First-principles data

formula  space group  system  theory  result
Os2MnCoSn8  P422, No. 89  1/1 SL  MS-PBEl  average DOS within approximately ±0.4 eV of the Fermi level 0.513 states/eV per atom; DOS spin polarization near EF -22.81 %; largest atomic spin magnetic moment 3.216 Bohr magnetons
rock-salt NbC  Fm-3m  -  HSE06 hybrid DFT  average DOS within approximately ±0.4 eV of the Fermi level 0.295 states/eV per atom
AgAuC2O6  R32, No. 155  2/2 SL  r2SCAN meta-GGA  average DOS within approximately ±0.4 eV of the Fermi level 0.498 states/eV per atom
Ti3GeN  Cmcm  -  r²SCAN+SOC  average DOS within approximately ±0.4 eV of the Fermi level 0.518 states/eV per atom
TiNbNi2Cu2  P-3m1, No. 164  -  r2SCAN meta-GGA  average DOS within approximately ±0.4 eV of the Fermi level 0.865 states/eV per atom
SnPbTe2  P-3m1, No. 164  3/3 SL  r²SCAN+rVV10  average DOS within approximately ±0.4 eV of the Fermi level 0.149 states/eV per atom
CuNiO2  P-4m2, No. 115  2/2 SL  DFT (PBEsol)  average DOS within approximately ±0.4 eV of the Fermi level 0.574 states/eV per atom; arithmetic mean of the Voigt and Reuss shear moduli 33.78 GPa; modulus of elasticity (Hill average) 95.55 GPa; Hill-averaged Poisson ratio 0.414
Ru3AsP  P-3m1  2 + 2 superlattice  rev-vdW-DF2  average DOS within approximately ±0.4 eV of the Fermi level 0.673 states/eV per atom